At the ωB97X-D3(BJ) level, the gas-phase protolysis Al(C2H5)2Cl + HCl → Al(C2H5)Cl2 + C2H6 shows a r_Al–Cl (new bond in product 1) of 2.09 Å, a Mayer bond order of the new Al-Cl bond in the first product of 1.21, a Hirshfeld partial charge on the Al atom of the first product of 0.55 e, a r(H–C) for the bond formed in the second product of 1.10 Å and a Mayer bond order of the second product's new hydrogen–carbon bond of 0.98.
At the ωB97X-D3(BJ) level, the transition state of the gas-phase ligand exchange W(CH3)3Cl3 + Al(CH3)3 → W(CH3)4Cl2 + Al(CH3)2Cl (singlet path) shows an interatomic distance R(Al-Cl) of the incipient bond of 2.39 Å and a forming-bond Al-Cl Mayer BO of 0.43.
According to ωB97X-D3(BJ), the product adduct in the gas-phase ligand-exchange reaction of WH3Cl3 with AlH3 to give WH4Cl2 and AlH2Cl (spin-zero state) has an Al-Cl internuclear distance for the bond formed in going from reactants to products of 2.10 Å and a Mayer bond order of the new Al–Cl bond made by the reaction of 1.20.
According to ωB97X-V, the product adduct in the gas-phase ligand-exchange reaction of WO(CH3)3Cl with Al(CH3)3 to give WO(CH3)4 and Al(CH3)2Cl (spin-zero state) has an Al-Cl internuclear distance for the bond formed in going from reactants to products of 2.29 Å and a Mayer bond order of the new Al–Cl bond made by the reaction of 0.65.